DFT results

Within rMS-RPBEl, Sc$_{2}$C in P$\bar{3}$m1 is found to have a DOS within ~0.2 eV of E$_{F}$ of 0.805 states/eV per atom and an average v$_{F}$ of 2.171 10⁵ m/s.